{"formula": "Sc-substituted polar orthorhombic ZrO2 with Sc on 6.25% of cation sites and 1.56% of the O sites vacant to compensate it", "case": "clamped to the polar phase's (111) plane at -1% biaxial strain, in its own lowest orientation, one quasi-random Zr30Sc2O63 cell", "xc": "GGA-PBEsol", "remark": "not checked against measurements", "energy relative to the polar Pca21 film [meV per formula unit]": -0.7}